LiCaSi₂ (Pnma, orthorhombic) by r²SCAN => rigidity modulus 39 GPa, tensile modulus 92 GPa
KV₄O₉ (Pc, monoclinic) by r2SCAN+U => rigidity modulus 26 GPa, tensile modulus 62 GPa
SmCuSb2 (P4/nmm) by r²SCAN => rigidity modulus 32 GPa, tensile modulus 84 GPa
Hf₆PtAl₂ (P6̄2m, hexagonal) by r²SCAN => rigidity modulus 71 GPa, tensile modulus 180 GPa
Fe₃Sn (Pm3̄m, cubic) by r²SCAN => rigidity modulus 67 GPa, tensile modulus 174 GPa
Y₃InN₂ (P6₃/mmc, hexagonal) by r2SCAN+rVV10 => rigidity modulus 72 GPa, tensile modulus 178 GPa
Na₃UTe₄ (P2/c, monoclinic) by r²SCAN => rigidity modulus 12 GPa, tensile modulus 31 GPa
VNi₁₂Ge₃ (P4/mmm, tetragonal) by r²SCAN => rigidity modulus 102 GPa, tensile modulus 265 GPa
BaLaCuS₃ (Cmcm, orthorhombic) by r²SCAN => rigidity modulus 15 GPa, tensile modulus 42 GPa
Hf₂Mo₂C₃ (R3̄m, rhombohedral) by r²SCAN => rigidity modulus 132 GPa, tensile modulus 339 GPa
Sc₆Os₇Al₁₆ (Fm3̄m, cubic) by r2SCAN+rVV10 => rigidity modulus 87 GPa, tensile modulus 219 GPa
CdAs₄ (P4₁2₁2, tetragonal) by r2SCAN+rVV10 => rigidity modulus 23 GPa, tensile modulus 61 GPa
AgBi₂₄Sb₇Se₄₈ (Cm, monoclinic) by r2SCAN+rVV10 => rigidity modulus 9 GPa, tensile modulus 24 GPa
TlBi₁₆Sc₁₅O₄₈ (R3, rhombohedral) by r²SCAN => rigidity modulus 40 GPa, tensile modulus 104 GPa
VO(AsO4) (P4/n) by r2SCAN+U => rigidity modulus 38 GPa, tensile modulus 86 GPa
SrLa₄Pt₄ (Pnma, orthorhombic) by r²SCAN => rigidity modulus 12 GPa, tensile modulus 35 GPa